Computed values

* an O vacancy with added H near the interface of amorphous La2O3 on amorphous SiO2, 6.1 Å into the amorphous La2O3 from interface 1: TASK (remark: one site in one model; a metastable level in HSE06; the passivant doesn't stay bonded at the defect; its depth differs with its charge; the same calculation in HSE06 missed its lab check) Fermi level above the amorphous La2O3 VBM at which charge states +3 and +2 have equal formation energy 3.15 eV